A neutral N vacancy in GaN [P63mc] (under +4.5% of biaxial strain in the (0001) plane, 36-atom cell, N-rich) was studied in PET-OMat-S (machine-learned potential), where its formation enthalpy equals 2.7 eV.
A (10-10) film of InAs (slab thickness of about 8 Å) was studied in HSE06@PBE, where its ionization energy equals 5.3 eV.
Within LDA, the point defect C$_{i}^{0}$ in 2H graphite (C) (48 atoms per supercell) is found to have a maximum local spin moment of 0.002 μB.
ilmenite LiNbO$_{3}$ was studied in r²SCAN+rVV10, where its theoretical smallest direct gap equals 4.406 eV. Experiment gives LiNbO3 (R3c) a smallest direct gap of 4.0 eV (single crystal, 298 K, direct transition).
A (10-10) slab of trigonal NiCdSn$_{2}$ [P-3m1] (t$_{film}$ = 11.0 Å) was studied in PBE (remark: doubtful: it includes the strain energy of another functional's geometry), where its surface formation energy equals 0.6 J/m2.
The point defect V$_{Sn}^{0}$ in orthorhombic CdZnSnO$_{4}$ [Pmma] (28 atoms per supercell) was studied in PBEsol (remark: doubtful: the moment doesn't fit the electron count, so bands are partly filled on this k-mesh), where its theoretical largest energy gap near the Fermi level equals 0.629 eV and its theoretical electronic gap between occupied and empty levels equals 0.000 eV.
A neutral Ge vacancy (site 3 of 4) in Ge7Si3 [Cm] (30-atom cell) was studied in PBEsol, where its average displacement of first-nearest-neighbor atoms away from the defect site equals -0.422 Å and its maximum displacement of a host atom from its unrelaxed position equals 0.485 Å.
The point defect Ge$_{Si}^{0}$ (next to 4 Ge, 3 Nb, 1 Si and 2 W) in monoclinic NbWGeSi$_{3}$ [Pm] (24 atoms per supercell) was studied in PBEsol, where its electronic density of states near the Fermi level (within about 0.4 eV) equals 0.267 states/eV per atom.
Within HSE06, a (010) slab of orthorhombic Y$_{3}$Ru [Pnma] (t$_{film}$ = 4.5 Å) is found to have a theoretical band gap of 0.0 eV.
The (100) surface of Sc5InN6 [C2/m] (9.5 Å film) was studied in PBEsol, where its electron affinity equals 3.0 eV.
Within PBE, a (10-10) slab of hexagonal Ta$_{2}$ZrN$_{3}$ [P-62m] (t$_{film}$ = 18.3 Å) is found to have a work function of 4.8 eV.
Within PBE, a (001) slab of tetragonal Ti$_{2}$Ag [I4/mmm] (t$_{film}$ = 17.9 Å) is found to have an electronic density of states near the Fermi level (within about 0.2 eV) of 1.348 states/eV per atom.